First-principles data

bare C54-TiSi2(001), surface Ti atom (bonded to 7 Si, and to C and Co of the adsorbate; 0.1 Å below the adsorbate-free surface's top heavy atom) beside intact adsorbed CoCp(CO)2, coverage 0.64 per nm²; r2SCAN+rVV10 (remark: the thin slab distorts; the surface is metastable, as it has a lower form; at best metastable, as a reacted form is lower; a bond of the surface opens); shortest bond length Ti-Si: 2.52 Å; longest bond length Ti-Si: 2.97 Å; bond length Ti-C (to the adsorbate): 2.12 Å; bond length Ti-Co (to the adsorbate): 2.69 Å